Computed values

With rev-vdW-DF2, we obtain for the sublimation 1/3 Cu3(C5H7N2)3(s) → CuC5H7N2(g) (C5H7N2 has SMILES Cc1cc(C)[n-]n1) (molecular solid crystallizing in P-1, primitive cell containing 2 formula units) (remark: this method missed its lab check on differences between like compounds; this functional's sublimation energies depend on the pseudopotentials) a ΔE_sub (static, no vibrations) of 336.4 kJ mol⁻¹ and a sublimation enthalpy at 298 K from the static energy with a −2RT correction of 331.4 kJ mol⁻¹. Calculations on a F_i-P_Si pair in α-quartz SiO2 (P3221) (charge +1, spin 1/2, about C1 symmetry, nucleus: O with 2 Si at 1.63 to 1.65 Å, 2.18 Å from the atom with the most spin) with HSE (remark: HSE06, which gave the structure, may spread the hole too far) yield a principal component of A(¹⁷O) with the smallest absolute value of -33.5 MHz, a ¹⁷O HFC principal value Aii (second largest in magnitude) of -34.1 MHz, a ¹⁷O A-tensor eigenvalue of largest magnitude of -129 MHz and a core-polarization contribution to the ¹⁷O isotropic hyperfine coupling constant of 25.7 MHz. With DFT-LDA, we obtain for In,Nb:HfO2, orthorhombic Pbcn, 12.5% In + 12.5% Nb on cation sites (fully relaxed, single Hf24In4Nb4O64 SQS) (remark: not checked against measurements) a theoretical energy gap (counting any defect levels) of 3.50 eV. With r²SCAN+SOC + Boltzmann transport with a constant mean free path, we obtain for ReAl12 (Im-3) (relaxed using the r2SCAN functional) (remark: not checked against measurements) a transverse orbital magnetoresistance Δρ/ρ at Bλ = 100 T nm (averaged over three axes) of 2.3 %, a transverse orbital magnetoresistance Δρ/ρ at Bλ = 1000 T nm (averaged over three axes) of 38 %, a longitudinal orbital magnetoresistance Δρ/ρ at Bℓ = 100 T nm, averaged over three axes of 1.3 % and a longitudinal orbital magnetoresistance Δρ/ρ at Bℓ = 1000 T nm, averaged over three axes of 27 %. With RPBE + a wind-force scattering model, we obtain for the jump of one solute Hf atom into a neighboring Rh vacancy in Rh (Fm-3m) (2.69 Å jump with fractional vector 0, 0.5, 0.5) (remark: the same calculation in r2SCAN missed its lab check; its sign is often wrong in transition metals) an electron-wind coefficient K = Z*_wind ρ for current along the jump (negative for a push along the electron flow) of 68 μΩ·cm. With r²SCAN, we obtain for Li on Zn's site next to Sn on Ga's site in InGaZnO4 (P2/m) (Ga and Zn ordered in rows, charge 0, atom: Sn with 5 O at 1.97 to 2.08 Å, part of the defect) a ground-state Bader charge of Sn of 2.45 e. Calculations on [Pd(C3H4N2)(H2O)3]2+ = [Pd(C3H4N2)(OH)(H2O)2]+ + H+ (aqueous) (ligand, in any protonation state: pyrazole) with PBE0-D3(BJ)/SMD//B3LYP-D4 with no outer waters and a literature proton hydration energy (remark: the same calculation in ωB97M-V/SMD missed its lab check; the method's mean absolute error on like measurements is 4.1 log units) yield a negative base-10 logarithm of the acid dissociation constant at 25 °C of -0.1. Calculations on polar orthorhombic Hf0.5Zr0.5O2 (space group 29) with cation-site Sc at 6.25% and compensating O vacancies on 1.56% of the O sublattice ((111) layer strained biaxially by +2%, random alloy modelled by a single Hf15Zr15Sc2O63 SQS, no domain walls, long axis as 1 and polarization direction as 3, fluorite taken as the nonpolar reference) with r²SCAN+rVV10 (remark: not checked against measurements) yield an e33 of -1.22 C m⁻², an e31 of -2.20 C m⁻², an e32 of -1.76 C m⁻², an e15 of -0.32 C m⁻² and an e24 of 0.72 C m⁻².